Simulation summary

LiPd₂Al (I4/mmm, no. 139); DFT (PBEsol); ρph(300 K) along the most conductive axis: 2.99 micro-ohm cm; ratio of the largest to the smallest principal resistivity: 1.64; ρph(77 K) from Ziman's resistivity formula: 0.62 micro-ohm cm; temperature coefficient of the phonon-limited resistivity at room temperature: 0.38 % per K; Drude scattering time τ at room temperature: 24.4 fs; DFT-PBEsol intraband plasma frequency: 7.05 eV